Computed values

r2SCAN meta-GGA predicts that Ag₂ZnSiO₄ [Pc, No. 7] (-0.8% (001) biaxial strain) has an electron band mass of 0.34 m_0.
r2SCAN meta-GGA gives MoAgCl₆ [R3̄, No. 148] (uniaxial strain ε = -1% along [11̄00]) a lattice parameter c of 17.17 Å, a density of 3.647 g/cc, an average distance from each atom to its closest neighbor of 2.383 Å, a smallest first-neighbour distance of chlorine of 2.338 Å, a maximum first-shell bond length around chlorine of 2.344 Å and a mean transverse normal strain of 0.316 %.
vdW-DF-cx gives Cr₂MoS₂Se₄ [P3m1, No. 156] (remark: doubtful: it includes the strain energy of another functional's geometry) a ΔEf of -0.72 eV/atom.
EAM (force field) predicts that Co₈NiAg [P3m1, No. 156] (+2% (112̄0) biaxial strain) has a volume per atom of 12.0 Å³ per atom.
MACE-MPA-0 (machine-learned potential) predicts that Ag₃InSn₂ [P6/mmm, No. 191] has a lowest optical phonon frequency at Γ (imaginary shown as negative) of -27.39 cm-1.
SCAN+rVV10 gives ScAgCu₂F₈ [I4̄, No. 82] a magnetic moment per atom of 0.17 μ_B/atom.
M08-SO predicts that ilmenite-type CaSnO₃ (shear strain of +0.75% between the [11̄00] and [112̄0] directions) has a strong optical absorption onset E_onset at 10 μm⁻¹ of 7.834 eV, a reflectance R at λ = 589 nm of 6.751 %, a refractive index n (λ = 589 nm) of 1.702, an optical extinction coefficient at a wavelength of 589 nm of 0.000, a refractive index n (λ = 193 nm) of 1.875 and an optical extinction coefficient at a wavelength of 193 nm of 0.000.
optB88-vdW predicts that HgCN2 [P21/c] (at 8 GPa) has a mh* (harmonic average over directions) of 1.896 m_0.
DFT-LDA predicts that As₂TeSeBr₂ [P1, No. 1] has a volume per atom of 26.4 Å³ per atom.
PET-MAD-S 1.6 (machine-learned potential) gives Hf₃GeN [Cmcm, No. 63] (remark: without LO-TO splitting) a top zone-centre optical mode of 567 cm-1.
HSE06 hybrid DFT gives Hf₆SnBi₂ [P6̄2m, No. 189] (uniaxial strain ε = +1.5% along [0001]) a density of electronic states g(E) within roughly 0.2 eV on either side of the Fermi level of 0.284 states/eV per atom.
r2SCAN meta-GGA gives TaNb₃B₄ [Pm3̄m, No. 221] (uniaxial strain ε = -0.8% along [110]) a density of electronic states g(E) within roughly 0.2 eV on either side of the Fermi level of 0.209 states/eV per atom, a strain-induced change in total energy of 0.857 meV/atom and a uniaxial stress (tension positive) of -2.878 GPa.
r2SCAN meta-GGA gives Ti₂Co₃NiAl₁₀ [Amm2, No. 38] (uniaxial strain ε = +0.8% along [010]) a cell length a of 5.491 Å, a b of 5.538 Å, a lattice parameter c of 14.31 Å, a density of 4.587 g/cc, an average distance from each atom to its closest neighbor of 2.475 Å and a smallest first-neighbour distance of aluminum of 2.383 Å.
PET-OMat-S (machine-learned potential) predicts that Sn₃STe₂ [Cm, No. 8] has an incompressibility of 29 GPa.
HSE06 hybrid DFT gives MgCo2O4 [Fd-3m] a calculated minimum direct band gap of 4.139 eV.
DFT (PBEsol) gives La8Sb3As2S3 [C2/m] (-0.5% uniaxial strain along [001]) a density of electronic states g(E) within roughly 0.4 eV on either side of the Fermi level of 0.381 states/eV per atom, a strain-induced change in total energy of 0.182 meV/atom and a uniaxial stress (tension positive) of -0.389 GPa.
PET-OMat-S (machine-learned potential) predicts that Cu₂AlGaTe₄ [Pc, No. 7] has a volume per atom of 28.1 Å³ per atom.
r2SCAN meta-GGA predicts that FePdS₂ [P6̄m2, No. 187] (lattice parameters set to VPdS₂ values) has a longitudinal wave velocity of the polycrystalline aggregate of 5.031 km/s, a transverse wave speed cT in a polycrystalline solid of 2.718 km/s and an elastic Debye temperature θD of 358.9 K.
DFT-LDA predicts that Zr₁₀PdPt [C2/m, No. 12] (remark: doubtful: it includes the strain energy of another functional's geometry) has a ΔEf of -0.26 eV/atom.
WC gives Fe₃Co₃Pt₂Ni₂ [Pm, No. 6] a density of electronic states g(E) within roughly 0.2 eV on either side of the Fermi level of 0.852 states/eV per atom, a spin polarization near EF of -59.17 % and a max. atomic spin moment ms of 2.875 μ_B.
DFT-LDA predicts that Ge₄H₈N₂S₂ [C2/c, No. 15] has an electron band mass of 0.60 m_0.
r²SCAN+D3(BJ) predicts that GeSiC [Ima2, No. 46] (under 9 GPa) has a calculated VBM–CBM gap of 0.00 eV.
rVV10 gives C₁₈H₁₆N₂O₄ [P1̄, No. 2] (remark: without LO-TO splitting) a top zone-centre optical mode of 3122 cm-1.
HSE06+D3 gives Hf2SnS5Se [P3m1] (+1.5% biaxial strain in the (0001) plane) an electron band mass of 0.53 m_0.